Simulation summary

NbPt2Se6 (space group P-3m1), Bi substituting for Pt, 25% Bi by GFN1-xTB (tight binding) => average DOS within approximately ±0.4 eV of the Fermi level 0.864 states/eV per atom